DFT results

## ZrPt2SSe5 in P3m1
optB88-vdW results
lowest zone-center optical phonon frequency (negative if imaginary): 24.50 1/cm

## Ga₃Al₅As₈ in P3m1
DFT-r2SCAN results
lowest zone-center optical phonon frequency (negative if imaginary): 33.53 1/cm
directionally averaged lattice thermal conductivity κ_L at 300 K: 37.88 W/m-K
κ_ph(300 K) perpendicular to the c axis: 44.28 W/m-K
κ_L,c(300 K): 25.10 W/m-K
average κ_L at 300 K (isotopically pure): 38.40 W/m-K

## HfCo₂Cu in P4/mmm
DFT (LDA) results
lowest zone-center optical phonon frequency (negative if imaginary): 147.3 1/cm

## Ca₆AgAuSn₄ in I4/mmm
DFT-r2SCAN results
lowest zone-center optical phonon frequency (negative if imaginary): 36.49 1/cm

## Au₄InSn₃ in Pmm2
DFT-r2SCAN results
lowest zone-center optical phonon frequency (negative if imaginary): 33.44 1/cm

## Ti₂Se in P6₃/mmc
SevenNet-l3i5 (machine-learned potential) results
lowest zone-center optical phonon frequency (negative if imaginary): 84.86 1/cm

## In₅Al₃P₅As₃ in P3m1
DFT-PBEsol results
lowest zone-center optical phonon frequency (negative if imaginary): 25.93 1/cm
directionally averaged lattice thermal conductivity κ_L at 300 K: 16.82 W/m-K
κ_ph(300 K) perpendicular to the c axis: 19.96 W/m-K
κ_L,c(300 K): 10.55 W/m-K
average κ_L at 300 K (isotopically pure): 16.86 W/m-K

## MgIn₂GeO₆ in R3̄
SevenNet-l3i5 (machine-learned potential) results
lowest zone-center optical phonon frequency (negative if imaginary): 107.9 1/cm

## PdSn₂ in Fm3̄m, uniaxially strained by +1.5% along [001]
DFT-HSE06 results
remark: doubtful: the k-mesh, or the interpolation on it, may be too coarse
lowest zone-center optical phonon frequency (negative if imaginary): 121.2 1/cm

## TiTa2NbC2 in Pm
DFT-PBEsol results
lowest zone-center optical phonon frequency (negative if imaginary): 123.5 1/cm

## Mg₂TiGeO₆ in C2/m
rigid-ion Morse (force field) results
lowest zone-center optical phonon frequency (negative if imaginary): 107.5 1/cm

## ScIn₃BN₅ in R3m
DFT-PBEsol results
lowest zone-center optical phonon frequency (negative if imaginary): -305.1 1/cm

## ZrAgGa₂ in P4/mmm, at 1.5 gigapascals
DFT-HSE06 results
lowest zone-center optical phonon frequency (negative if imaginary): 95.93 1/cm

## Ca₂Mg₂Au₄AlGa in C222
DFT-HSE06 results
lowest zone-center optical phonon frequency (negative if imaginary): 44.35 1/cm

## Cd₃BiClI₂ in Pm
AM05 results
lowest zone-center optical phonon frequency (negative if imaginary): 10.31 1/cm

## TaMnIrAl in F4̄3m, uniaxially strained by +1.5% along [111]
MACE-MPA-0 (machine-learned potential) results
lowest zone-center optical phonon frequency (negative if imaginary): 144.5 1/cm

## Ca6SnSe2S6 in Fm-3m
HISS+SOC results
lowest zone-center optical phonon frequency (negative if imaginary): 94.30 1/cm

## Ba₄SbTe₂I in I4/mmm
vdW-DF-cx results
lowest zone-center optical phonon frequency (negative if imaginary): 35.74 1/cm

## Cd₃BeSe₄ in R3m
DFT-PBEsol results
lowest zone-center optical phonon frequency (negative if imaginary): 27.04 1/cm

## Li₂NaInCl₆ in R3, -1.6% biaxial strain parallel to (101̄0)
PET-OMat-S (machine-learned potential) results
lowest zone-center optical phonon frequency (negative if imaginary): 77.71 1/cm

## LuSbI₆ in C2, +2% biaxial (001) strain at constant perpendicular cell length
r2SCAN+D3(BJ) results
lowest zone-center optical phonon frequency (negative if imaginary): 32.13 1/cm

## TaMo₅ in Cmmm, +2% biaxial (001) strain at constant perpendicular cell length
PET-OMAD-S (machine-learned potential) results
lowest zone-center optical phonon frequency (negative if imaginary): 145.4 1/cm

## RhPd₃Zn₄ in P4/mmm
DFT-PBEsol results
lowest zone-center optical phonon frequency (negative if imaginary): 81.69 1/cm

## Pd₃Zn in Pm3̄m, +0.75% biaxial strain parallel to (001)
DFT-r2SCAN results
lowest zone-center optical phonon frequency (negative if imaginary): 128.2 1/cm

## CdCuOS in P4/nmm, +0.75% biaxial strain parallel to (100)
DFT-HSE06 results
lowest zone-center optical phonon frequency (negative if imaginary): -100.4 1/cm

## NaMgP in R-3m
DFT-PBEsol results
lowest zone-center optical phonon frequency (negative if imaginary): 122.3 1/cm
directionally averaged lattice thermal conductivity κ_L at 300 K: 5.959 W/m-K
κ_ph(300 K) perpendicular to the c axis: 6.752 W/m-K
κ_L,c(300 K): 4.372 W/m-K
average κ_L at 300 K (isotopically pure): 6.001 W/m-K

## Zr₄AgGa in I422, ε = -2.4% along [100], all other strain components zero
DFT-PBEsol results
lowest zone-center optical phonon frequency (negative if imaginary): 96.05 1/cm

## Mg₂HfS₃O in Cm
MACE-MPA-0 (machine-learned potential) results
lowest zone-center optical phonon frequency (negative if imaginary): 86.58 1/cm

## KZn₂BS₃Cl₂ in R32
DFT-r2SCAN results
lowest zone-center optical phonon frequency (negative if imaginary): -29.81 1/cm
mean electronic dielectric constant ε_∞: 3.655
long-wavelength index of refraction (isotropic average): 1.912
refractive index difference n_e − n_o: -0.248

## RaS₂ in C2/c, +1.6% biaxial (001) strain at constant perpendicular cell length
HISS results
lowest zone-center optical phonon frequency (negative if imaginary): 50.63 1/cm

## Ni₂CuAl₃ in Cmmm, at 5 gigapascals
PET-OMat-S (machine-learned potential) results
lowest zone-center optical phonon frequency (negative if imaginary): 81.06 1/cm

## Cd₅HgZn₂Te₈ in P3m1
DFT-PBEsol results
lowest zone-center optical phonon frequency (negative if imaginary): 14.35 1/cm
directionally averaged lattice thermal conductivity κ_L at 300 K: 2.010 W/m-K
κ_ph(300 K) perpendicular to the c axis: 2.209 W/m-K
κ_L,c(300 K): 1.611 W/m-K
average κ_L at 300 K (isotopically pure): 2.034 W/m-K